{"formula": "low-density a-InGaZnO4 (ρ = 5.24 g/cm³)", "case": "In atom (bonded to 5 O; 3.80 Å from the defect) at an O vacancy holding one H (charge +1; as H on metal; the missing O was bonded to 2 In and 1 Ga; nearest metals Ga at 1.8 Å, In at 2.3 Å, In at 2.4 Å, Ga at 3.3 Å and In at 3.4 Å)", "xc": "LAK on r2SCAN geometries", "remark": "such values missed their lab check, which had only other elements; a learned potential made the glass", "indium-115 quadrupolar coupling C_Q [MHz]": 162}
{"formula": "H-covered Si(001)-2×1, calculated in a cell of four dimers", "case": "reaction H* + H* → H2(g) (recombinative desorption) at the two atoms of one dimer (Si-H and Si-H), in-plane supercell area 1.18 nm²", "xc": "HSE06-D3(BJ)//r2SCAN+rVV10 with a ωB97M-V cluster correction", "remark": "not checked against measurements", "ΔE_rxn (separated products) [eV]": 2.30, "reaction energy to the adsorbed products, before desorption [eV]": 2.22, "energy cost of desorbing the gaseous product from the surface [eV]": 0.08}
{"formula": "polar orthorhombic (Pca21) ZrO2 with Sc on 12.5% of the cation sites and Ta on 12.5% of the cation sites", "case": "stress-free, one quasi-random Zr24Sc4Ta4O64 cell", "xc": "HSE", "remark": "not checked against measurements", "a lattice parameter [Å]": 5.249, "b-axis lattice parameter [Å]": 5.025, "lattice parameter c [Å]": 5.059}
{"formula": "2H-stacked MoSe2 (P63/mmc) in which tantalum substitutes for 2% of the molybdenum atoms (impurity density 3.2×10²⁰ cm⁻³)", "case": "layered bulk, neutral dopants in a periodic supercell, undoped r2SCAN+rVV10 lattice parameters, without SOC", "xc": "r2SCAN on r2SCAN+rVV10 geometries", "remark": "the same calculation in HSE06 missed its lab check", "optical effective mass of the undoped host at the same hole concentration in the rigid-band approximation [m_e]": 0.960, "unscreened plasma energy of the undoped host in the rigid-band approximation at the same hole concentration [eV]": 0.681}